DFT results

SiH8 [I-4m2]
functional: r2SCAN+D3(BJ)
remark: doubtful
hole effective mass mh* harmonically averaged over directions: 3.254 m₀